Q: What does PET-MAD-S 1.6 (machine-learned potential) give for Hf2MoPtSi2 (Pmn21)?
A: The lowest zone-center optical phonon frequency (negative if imaginary) is 92.01 cm⁻¹.

Task: estimate the PBEsol result for rhombohedral BaIrRhCu (R3m).
Answer: lowest zone-center optical phonon frequency (negative if imaginary) 47.96 cm⁻¹

Task: estimate the SevenNet-0+D3(BJ) (machine-learned potential) result for trigonal GaTeSiAs (P3m1) (remark: doubtful: it relaxed to a cell whose proportions differ from the given one's by over 8%).
Answer: lowest zone-center optical phonon frequency (negative if imaginary) 42.23 cm⁻¹

Q: What does PET-OMAD-S (machine-learned potential) give for orthorhombic HfZr₄CN₄ (Imm2)?
A: The lowest zone-center optical phonon frequency (negative if imaginary) is 112.0 cm⁻¹.

Task: estimate the LDA result for monoclinic WSnF₅ (C2/c).
Answer: lowest zone-center optical phonon frequency (negative if imaginary) -50.95 cm⁻¹

Task: estimate the EAM (force field) result for Ti4Pd4Au3 (I4/mmm) (remark: doubtful: it relaxed to a cell whose proportions differ from the given one's by over 8%).
Answer: lowest zone-center optical phonon frequency (negative if imaginary) 44.70 cm⁻¹

Task: estimate the PBEsol result for Ba2AuP (R-3m).
Answer: lowest zone-center optical phonon frequency (negative if imaginary) 56.82 cm⁻¹

Q: What does PBEsol give for monoclinic AgZnGaS₃ (Cm)?
A: The lowest zone-center optical phonon frequency (negative if imaginary) is 45.88 cm⁻¹.

Q: What does PBEsol give for CoVS3 (P21/m)?
A: The lowest zone-center optical phonon frequency (negative if imaginary) is 132.8 cm⁻¹.

Task: estimate the PBEsol result for trigonal Ag₅Cu₄ (P-3m1).
Answer: lowest zone-center optical phonon frequency (negative if imaginary) 30.22 cm⁻¹

Q: What does PET-OMat-S (machine-learned potential) give for Ag2Cu7 (P-31m)?
A: The lowest zone-center optical phonon frequency (negative if imaginary) is 71.73 cm⁻¹.

Task: estimate the PBEsol result for AgTeI (C2/m).
Answer: lowest zone-center optical phonon frequency (negative if imaginary) 38.38 cm⁻¹

Task: estimate the PBEsol+SOC result for tetragonal MgTaRh₂ (P4/mmm).
Answer: lowest zone-center optical phonon frequency (negative if imaginary) 108.2 cm⁻¹

Task: estimate the PET-MAD-S 1.6 (machine-learned potential) result for tetragonal AuAgIn₄ (P4/mmm).
Answer: lowest zone-center optical phonon frequency (negative if imaginary) 37.16 cm⁻¹

Q: What does MACE-MPA-0 (machine-learned potential) give for tetragonal MgAgCu₂ (I-4m2)?
A: The lowest zone-center optical phonon frequency (negative if imaginary) is 94.07 cm⁻¹.

Task: estimate the PET-OMAD-S (machine-learned potential) result for orthorhombic CaPtAl₄ (Cmcm).
Answer: lowest zone-center optical phonon frequency (negative if imaginary) 85.89 cm⁻¹